CaS$_2$C$_2$O$_6$F$_6$ [R$\bar{3}$, No. 148], atomically thin sheet, number of layers: 1 by r2SCAN+D3(BJ) => ionization energy 8.30 eV
NaGeP [P6$_3$mc, No. 186], (11$\bar{2}$0) facet, 5.4 Å thin film by GGA-PBEsol => ionization energy 3.93 eV
GaZnAsS [R3m, No. 160], (11$\bar{2}$0) facet, 9.8 Å thin film by SG4 => ionization energy 5.27 eV
Al3PAs2 [Imm2], (010) surface, 6.0 Å film by TPSS => ionization energy 5.59 eV